Within RPBE//r2SCAN+rVV10, the ligand transfer F* + SiBr4 → Br* + SiFBr3, which hands Br to a top In atom (originally bonded to 6 F) on (011̄2) InF₃ (lateral cell area of 1.17 nm²) (remark: r2SCAN+rVV10 missed its lab check on barriers) is found to have an activation energy from the adsorbed state of 0.58 eV, a saddle-point energy relative to the separated reactants of 0.94 eV and an activation energy of the reverse reaction, measured from the adsorbed products of 1.16 eV.
The ligand transfer O* + PF5 → O-PF4* + F*, which hands F to a top Zn atom (originally bonded to 3 O) on adsorbate-free wurtzite ZnO(101̄0) (lateral cell area of 1.34 nm²) was studied in HSE06-D3(BJ)//r2SCAN+rVV10 (remark: not checked against measurements), where its activation energy from the adsorbed state equals 0.53 eV, its saddle-point energy relative to the separated reactants equals -1.45 eV and its backward reaction barrier equals 0.38 eV.
A C atom (in C2H5; bonded to 2 H and C, and to Ge of the surface) of reacted ZnEt2 (split into C2H5ClZn (with Cl from the slab, on Cl) and C2H5 (on Ge)) on (2×1)-reconstructed Si₀.₅Ge₀.₅(100) with each dimer atom capped by a single Cl (adsorbed at a surface density of 0.82 × 10¹⁴ per cm²) was studied in HSE06 ΔSCF on r2SCAN+rVV10 geometries (remark: its lab check passed, but had no case like this; one random arrangement of the alloy; other products may be lower), where its E_B(C 1s) (adsorbate-free surface E_vac = 0, calibrated to one experimental line) equals 289.54 eV.
Within r2SCAN on r2SCAN+rVV10 geometries, hexagonal 2H-WSe₂ (P63/mmc) with Se sites 2.08% occupied by F (6.7×10²⁰ dopants/cm³) (bulk layered crystal, periodic neutral dopants, undoped r2SCAN+rVV10 lattice, site symmetry m, no SOC) (remark: not checked against measurements; another form is close in energy, and other methods may prefer it; other states lie between the host-like edges) is found to have a calculated Δ(E_C − E_V) on doping for the host-like band edges of 0.013 eV.
the reaction Ru(CH2CHCHCH2)(PhEt)* → Ru(CH2CHCHCH2)* + PhEt* on Ru(10-15) precovered with 5.9 NH per nm² (1.69 nm² cell, PhEt: ethylbenzene) was studied in optB88-vdW//rev-vdW-DF2 (remark: the same calculation in rev-vdW-DF2 missed its lab check on clean surfaces' barriers; the barrier may be far too high, as the path may not begin at the reactant's lowest pose; the layer rearranges into a higher form than its reference, and a lower one may exist; the search may have missed a lower arrangement of the layer), where its transition-state energy referenced to the vapor-phase reactant equals -2.17 eV.
Within ωB97M-V/C-PCM//B3LYP-D4, aqueous OH⁻ attack on the Si-H bond of Si(SiH₃)₂(OH)-H, a cluster model of silicon, in the presence of N(CH₃)₄⁺ (associative route in 1 M pre-associated etchant with 3 extra explicit solvent waters) (remark: this method missed its lab check; the change with temperature is unreliable; rough, as its top isn't a saddle) is found to have a log10 of the Eyring rate constant per bond (s⁻¹) at 80 °C and 1 M preassociated etchant of 5.3.
the decomposition of surface-bound CH₃CH₂I to surface-bound C₂H₅ and I on Ir(111) with 2.9 coadsorbed PF₃ per nm² (simulation cell of 1.03 nm² in the surface plane) was studied in optB88-vdW//rev-vdW-DF2 (remark: the same calculation in rev-vdW-DF2 missed its lab check on clean surfaces' barriers), where its energy barrier for the surface reaction from the adsorbed initial state equals 0.72 eV, its reverse reaction barrier with respect to separately adsorbed products equals 1.84 eV and its transition-state destabilization relative to the clean surface, both energies referenced to the gas (positive = less stable) equals 0.28 eV.
Within r2SCAN on r2SCAN+rVV10 geometries, the nitrogen impurity occupying the oxygen site at a head-to-tail 90° domain wall parallel to (101) in the tetragonal phase of PbTiO₃ (q = -1, defect site (0, 0.5, 0.5) in the nonpolar parent cell, 89 Å² of wall per defect) (remark: not checked against measurements; the periodic cell distorts the wall's potential step; uncorrected for its images' field, which can attract the wall; a lower bound) is found to have an overall barrier to wall passage through the defect, lower-barrier direction of 0.167 eV and a highest overall energy barrier for domain-wall motion past the defect in the harder direction of 0.247 eV.